Simulation summary

RPBE ΔSCF on r2SCAN+rVV10 geometries gives a surface Ru atom (bonded to H and 9 Ru, and to Al of the adsorbate; 1.2 Å below the adsorbate-free surface's top heavy atom) beside intact adsorbed AlHMe2 on O(2×2)/Ru(0001) surface with hcp-site O at 1/4 ML coverage (adsorption density 0.99 nm⁻²) (remark: its lab check passed, but had no case like this; partly dissociated, with a bond stretched by over 18%; at best metastable, as a reacted form is lower) a Ru 3d5/2 core-electron binding energy (CEBE) from EF on a scale anchored to one measured line of 279.69 eV and a Ru 3d5/2 chemical shift referenced to the substrate's own Ru 3d5/2 line of -0.31 eV.